First-principles data

Pd3NiNb4Hf4 (I4mm); WC (remark: doubtful: it includes the strain energy of another functional's geometry); energy relative to the composition-weighted average of HfNbPd and HfNbNi in their P4/nmm forms 9.239 meV per atom